Calculated properties

* gaseous TaCl4(dmp), name: tetrachloro(3-dimethylaminopropyl)tantalum: binary-encounter-Bethe (BEB) theory on Hartree-Fock orbitals with an ωB97M-V threshold (remark: not checked against measurements; Hartree-Fock's electronic state may differ from DFT's) Maxwellian-averaged ionization rate coefficient at an electron temperature of 2 eV 4.7e-16 m³/s, Maxwellian-averaged ionization rate coefficient at an electron temperature of 3 eV 4.6e-15 m³/s, Maxwellian-averaged ionization rate coefficient at an electron temperature of 5 eV 3.4e-14 m³/s, Maxwellian-averaged ionization rate coefficient at an electron temperature of 10 eV 2e-13 m³/s
* gaseous CuF(vtms), name: fluoro(vinyltrimethylsilane)copper: binary-encounter-Bethe (BEB) theory on Hartree-Fock orbitals with an ωB97M-V threshold (remark: not checked against measurements; its ionization threshold is unsure; Hartree-Fock's electronic state may differ from DFT's) Maxwellian-averaged ionization rate coefficient at an electron temperature of 2 eV 2e-16 m³/s, Maxwellian-averaged ionization rate coefficient at an electron temperature of 3 eV 2e-15 m³/s, Maxwellian-averaged ionization rate coefficient at an electron temperature of 5 eV 1.6e-14 m³/s, Maxwellian-averaged ionization rate coefficient at an electron temperature of 10 eV 1e-13 m³/s
* gaseous V(CF3)Cl3, name: trichloro(trifluoromethyl)vanadium: binary-encounter-Bethe (BEB) theory on Hartree-Fock orbitals with an ωB97M-V threshold (remark: not checked against measurements; Hartree-Fock's electronic state may differ from DFT's) Maxwellian-averaged ionization rate coefficient at an electron temperature of 2 eV 1.5e-16 m³/s, Maxwellian-averaged ionization rate coefficient at an electron temperature of 3 eV 1.6e-15 m³/s, Maxwellian-averaged ionization rate coefficient at an electron temperature of 5 eV 1.3e-14 m³/s, Maxwellian-averaged ionization rate coefficient at an electron temperature of 10 eV 8.3e-14 m³/s
* gaseous CF3SF5, name: trifluoromethylsulfur pentafluoride: binary-encounter-Bethe (BEB) theory on Hartree-Fock orbitals with an ωB97M-V threshold (remark: not checked against measurements; its ionization threshold is unsure) Maxwellian-averaged ionization rate coefficient at an electron temperature of 2 eV 9.5e-18 m³/s, Maxwellian-averaged ionization rate coefficient at an electron temperature of 3 eV 1.9e-16 m³/s, Maxwellian-averaged ionization rate coefficient at an electron temperature of 5 eV 2.9e-15 m³/s, Maxwellian-averaged ionization rate coefficient at an electron temperature of 10 eV 3.1e-14 m³/s
* gaseous Ti(OH)3, name: trihydroxotitanium: binary-encounter-Bethe (BEB) theory on Hartree-Fock orbitals with an ωB97M-V threshold (remark: not checked against measurements; Hartree-Fock's electronic state may differ from DFT's) Maxwellian-averaged ionization rate coefficient at an electron temperature of 2 eV 1.8e-16 m³/s, Maxwellian-averaged ionization rate coefficient at an electron temperature of 3 eV 1.3e-15 m³/s, Maxwellian-averaged ionization rate coefficient at an electron temperature of 5 eV 9e-15 m³/s, Maxwellian-averaged ionization rate coefficient at an electron temperature of 10 eV 5.1e-14 m³/s
* gaseous SnHBr, name: bromohydridotin: binary-encounter-Bethe (BEB) theory on Hartree-Fock orbitals with an ωB97M-V threshold (remark: not checked against measurements) Maxwellian-averaged ionization rate coefficient at an electron temperature of 2 eV 5e-16 m³/s, Maxwellian-averaged ionization rate coefficient at an electron temperature of 3 eV 3.5e-15 m³/s, Maxwellian-averaged ionization rate coefficient at an electron temperature of 5 eV 1.9e-14 m³/s, Maxwellian-averaged ionization rate coefficient at an electron temperature of 10 eV 8.3e-14 m³/s
* gaseous B(OH2), name: aquaboron: binary-encounter-Bethe (BEB) theory on Hartree-Fock orbitals with an ωB97M-V threshold (remark: not checked against measurements) Maxwellian-averaged ionization rate coefficient at an electron temperature of 2 eV 1.1e-15 m³/s, Maxwellian-averaged ionization rate coefficient at an electron temperature of 3 eV 4.5e-15 m³/s, Maxwellian-averaged ionization rate coefficient at an electron temperature of 5 eV 1.7e-14 m³/s, Maxwellian-averaged ionization rate coefficient at an electron temperature of 10 eV 5.5e-14 m³/s
* gaseous MoCl2(CO)2, name: dicarbonyldichloromolybdenum: binary-encounter-Bethe (BEB) theory on Hartree-Fock orbitals with an ωB97M-V threshold (remark: not checked against measurements; Hartree-Fock's electronic state may differ from DFT's) Maxwellian-averaged ionization rate coefficient at an electron temperature of 2 eV 3.8e-16 m³/s, Maxwellian-averaged ionization rate coefficient at an electron temperature of 3 eV 2.9e-15 m³/s, Maxwellian-averaged ionization rate coefficient at an electron temperature of 5 eV 1.9e-14 m³/s, Maxwellian-averaged ionization rate coefficient at an electron temperature of 10 eV 1e-13 m³/s
* gaseous PbF4, name: lead tetrafluoride: binary-encounter-Bethe (BEB) theory on Hartree-Fock orbitals with an ωB97M-V threshold (remark: not checked against measurements; too low, as an outer core shell is left out) Maxwellian-averaged ionization rate coefficient at an electron temperature of 2 eV 1.2e-17 m³/s, Maxwellian-averaged ionization rate coefficient at an electron temperature of 3 eV 2.3e-16 m³/s, Maxwellian-averaged ionization rate coefficient at an electron temperature of 5 eV 3e-15 m³/s, Maxwellian-averaged ionization rate coefficient at an electron temperature of 10 eV 2.6e-14 m³/s
* gaseous RhCp2, name: bis(cyclopentadienyl)rhodium: binary-encounter-Bethe (BEB) theory on Hartree-Fock orbitals with an ωB97M-V threshold (remark: not checked against measurements; Hartree-Fock's electronic state may differ from DFT's) Maxwellian-averaged ionization rate coefficient at an electron temperature of 2 eV 2.3e-15 m³/s, Maxwellian-averaged ionization rate coefficient at an electron temperature of 3 eV 1e-14 m³/s, Maxwellian-averaged ionization rate coefficient at an electron temperature of 5 eV 4.8e-14 m³/s, Maxwellian-averaged ionization rate coefficient at an electron temperature of 10 eV 2.1e-13 m³/s
* gaseous SiCl(NH2)3, name: triaminochlorosilane: binary-encounter-Bethe (BEB) theory on Hartree-Fock orbitals with an ωB97M-V threshold (remark: not checked against measurements) Maxwellian-averaged ionization rate coefficient at an electron temperature of 2 eV 2.8e-16 m³/s, Maxwellian-averaged ionization rate coefficient at an electron temperature of 3 eV 2.4e-15 m³/s, Maxwellian-averaged ionization rate coefficient at an electron temperature of 5 eV 1.6e-14 m³/s, Maxwellian-averaged ionization rate coefficient at an electron temperature of 10 eV 8.8e-14 m³/s
* gaseous TiCp, name: (cyclopentadienyl)titanium: binary-encounter-Bethe (BEB) theory on Hartree-Fock orbitals with an ωB97M-V threshold (remark: not checked against measurements; Hartree-Fock's electronic state may differ from DFT's; a ground state's spin is unsure) Maxwellian-averaged ionization rate coefficient at an electron temperature of 2 eV 3.2e-15 m³/s, Maxwellian-averaged ionization rate coefficient at an electron temperature of 3 eV 1.2e-14 m³/s, Maxwellian-averaged ionization rate coefficient at an electron temperature of 5 eV 4.2e-14 m³/s, Maxwellian-averaged ionization rate coefficient at an electron temperature of 10 eV 1.4e-13 m³/s
* gaseous W(CO)5(CNMe), name: pentacarbonyl(methyl isocyanide)tungsten: binary-encounter-Bethe (BEB) theory on Hartree-Fock orbitals with an ωB97M-V threshold (remark: not checked against measurements; its ionization threshold is unsure; Hartree-Fock's electronic state may differ from DFT's) Maxwellian-averaged ionization rate coefficient at an electron temperature of 2 eV 1.6e-15 m³/s, Maxwellian-averaged ionization rate coefficient at an electron temperature of 3 eV 8e-15 m³/s, Maxwellian-averaged ionization rate coefficient at an electron temperature of 5 eV 3.7e-14 m³/s, Maxwellian-averaged ionization rate coefficient at an electron temperature of 10 eV 1.7e-13 m³/s
* gaseous In(NHMe)3, name: tris(methylamido)indium: binary-encounter-Bethe (BEB) theory on Hartree-Fock orbitals with an ωB97M-V threshold (remark: not checked against measurements) Maxwellian-averaged ionization rate coefficient at an electron temperature of 2 eV 8.7e-16 m³/s, Maxwellian-averaged ionization rate coefficient at an electron temperature of 3 eV 5.4e-15 m³/s, Maxwellian-averaged ionization rate coefficient at an electron temperature of 5 eV 2.9e-14 m³/s, Maxwellian-averaged ionization rate coefficient at an electron temperature of 10 eV 1.4e-13 m³/s
* gaseous MoO2Cl(NEtMe), name: chloro(ethylmethylamido)dioxomolybdenum: binary-encounter-Bethe (BEB) theory on Hartree-Fock orbitals with an ωB97M-V threshold (remark: not checked against measurements; Hartree-Fock's electronic state may differ from DFT's) Maxwellian-averaged ionization rate coefficient at an electron temperature of 2 eV 2.3e-16 m³/s, Maxwellian-averaged ionization rate coefficient at an electron temperature of 3 eV 2.2e-15 m³/s, Maxwellian-averaged ionization rate coefficient at an electron temperature of 5 eV 1.7e-14 m³/s, Maxwellian-averaged ionization rate coefficient at an electron temperature of 10 eV 1.1e-13 m³/s
* gaseous SiMe(NHMe), name: methyl(methylamido)silicon: binary-encounter-Bethe (BEB) theory on Hartree-Fock orbitals with an ωB97M-V threshold (remark: not checked against measurements) Maxwellian-averaged ionization rate coefficient at an electron temperature of 2 eV 6.5e-16 m³/s, Maxwellian-averaged ionization rate coefficient at an electron temperature of 3 eV 3.9e-15 m³/s, Maxwellian-averaged ionization rate coefficient at an electron temperature of 5 eV 2e-14 m³/s, Maxwellian-averaged ionization rate coefficient at an electron temperature of 10 eV 9.1e-14 m³/s
* gaseous Fe(C6H6), name: (benzene)iron: binary-encounter-Bethe (BEB) theory on Hartree-Fock orbitals with an ωB97M-V threshold (remark: not checked against measurements; Hartree-Fock's electronic state may differ from DFT's; spin-contaminated) Maxwellian-averaged ionization rate coefficient at an electron temperature of 2 eV 2e-15 m³/s, Maxwellian-averaged ionization rate coefficient at an electron temperature of 3 eV 8.4e-15 m³/s, Maxwellian-averaged ionization rate coefficient at an electron temperature of 5 eV 3.5e-14 m³/s, Maxwellian-averaged ionization rate coefficient at an electron temperature of 10 eV 1.4e-13 m³/s
* gaseous ReBr3, name: rhenium tribromide: binary-encounter-Bethe (BEB) theory on Hartree-Fock orbitals with an ωB97M-V threshold (remark: not checked against measurements; Hartree-Fock's electronic state may differ from DFT's) Maxwellian-averaged ionization rate coefficient at an electron temperature of 2 eV 4.5e-16 m³/s, Maxwellian-averaged ionization rate coefficient at an electron temperature of 3 eV 3.8e-15 m³/s, Maxwellian-averaged ionization rate coefficient at an electron temperature of 5 eV 2.5e-14 m³/s, Maxwellian-averaged ionization rate coefficient at an electron temperature of 10 eV 1.2e-13 m³/s
* gaseous RuCl3(OH), name: trichloro(hydroxo)ruthenium: binary-encounter-Bethe (BEB) theory on Hartree-Fock orbitals with an ωB97M-V threshold (remark: not checked against measurements; Hartree-Fock's electronic state may differ from DFT's) Maxwellian-averaged ionization rate coefficient at an electron temperature of 2 eV 2.3e-16 m³/s, Maxwellian-averaged ionization rate coefficient at an electron temperature of 3 eV 2.2e-15 m³/s, Maxwellian-averaged ionization rate coefficient at an electron temperature of 5 eV 1.6e-14 m³/s, Maxwellian-averaged ionization rate coefficient at an electron temperature of 10 eV 9.2e-14 m³/s
* gaseous AsH2I, name: iodoarsine: binary-encounter-Bethe (BEB) theory on Hartree-Fock orbitals with an ωB97M-V threshold (remark: not checked against measurements) Maxwellian-averaged ionization rate coefficient at an electron temperature of 2 eV 5.5e-16 m³/s, Maxwellian-averaged ionization rate coefficient at an electron temperature of 3 eV 3.9e-15 m³/s, Maxwellian-averaged ionization rate coefficient at an electron temperature of 5 eV 2.1e-14 m³/s, Maxwellian-averaged ionization rate coefficient at an electron temperature of 10 eV 9.2e-14 m³/s
* gaseous TeCl(SMe), name: chloro(methanethiolato)tellurium: binary-encounter-Bethe (BEB) theory on Hartree-Fock orbitals with an ωB97M-V threshold (remark: not checked against measurements) Maxwellian-averaged ionization rate coefficient at an electron temperature of 2 eV 6.8e-16 m³/s, Maxwellian-averaged ionization rate coefficient at an electron temperature of 3 eV 4.6e-15 m³/s, Maxwellian-averaged ionization rate coefficient at an electron temperature of 5 eV 2.6e-14 m³/s, Maxwellian-averaged ionization rate coefficient at an electron temperature of 10 eV 1.2e-13 m³/s
* gaseous Hf(NH2), name: amidohafnium: binary-encounter-Bethe (BEB) theory on Hartree-Fock orbitals with an ωB97M-V threshold (remark: not checked against measurements; its ionization threshold is unsure; Hartree-Fock's electronic state may differ from DFT's) Maxwellian-averaged ionization rate coefficient at an electron temperature of 2 eV 2.3e-15 m³/s, Maxwellian-averaged ionization rate coefficient at an electron temperature of 3 eV 9.6e-15 m³/s, Maxwellian-averaged ionization rate coefficient at an electron temperature of 5 eV 3.4e-14 m³/s, Maxwellian-averaged ionization rate coefficient at an electron temperature of 10 eV 1.1e-13 m³/s
* gaseous ZrCl3(NEt2), name: trichloro(diethylamido)zirconium: binary-encounter-Bethe (BEB) theory on Hartree-Fock orbitals with an ωB97M-V threshold (remark: not checked against measurements; Hartree-Fock's electronic state may differ from DFT's) Maxwellian-averaged ionization rate coefficient at an electron temperature of 2 eV 4e-16 m³/s, Maxwellian-averaged ionization rate coefficient at an electron temperature of 3 eV 3.8e-15 m³/s, Maxwellian-averaged ionization rate coefficient at an electron temperature of 5 eV 2.8e-14 m³/s, Maxwellian-averaged ionization rate coefficient at an electron temperature of 10 eV 1.6e-13 m³/s
* gaseous InMe2(OSiH3), name: dimethyl(siloxo)indium: binary-encounter-Bethe (BEB) theory on Hartree-Fock orbitals with an ωB97M-V threshold (remark: not checked against measurements) Maxwellian-averaged ionization rate coefficient at an electron temperature of 2 eV 2.9e-16 m³/s, Maxwellian-averaged ionization rate coefficient at an electron temperature of 3 eV 2.6e-15 m³/s, Maxwellian-averaged ionization rate coefficient at an electron temperature of 5 eV 1.8e-14 m³/s, Maxwellian-averaged ionization rate coefficient at an electron temperature of 10 eV 9.9e-14 m³/s